First-principles data

compound & case & method & remark & ⁷¹Ga quadrupole coupling C_Q (eQV_zz/h) [MHz] \\
\hline
InGaZnO$_4$ (amorphous, low density, 5.24 g/cm³) & Ga atom (bonded to 4 O at 1.82 to 1.95 Å), pristine, quenched model 1 & LAK on r2SCAN geometries & such values missed their lab check; a learned potential made the glass & 23.0 \\